First-principles data

Q: What does DFT-r2SCAN give for MoZrTi2Ge4 (C2/m, #12)?
A: The D_calc is 6.676 g/cm³, the mean distance to the closest neighbouring atom is 2.588 angstrom, the unit cell dimension a is 12.55 angstrom, the b is 3.676 angstrom, the c-axis lattice parameter is 6.254 angstrom and the conventional unit cell angle β is 98.59 degrees.